Task: estimate the r²SCAN result for fcc Rh(100) with one adsorbed Rh atom per cell (116 Å² surface cell).
Answer: ⟨d(Rh–Rh)⟩ for adsorbate–substrate bonds 2.52 angstrom